Calculations on GaAlSbBi (Pmm2, No. 25) with LDA (remark: doubtful: it includes the strain energy of another functional's geometry) yield a formation energy of 0.00 eV per atom.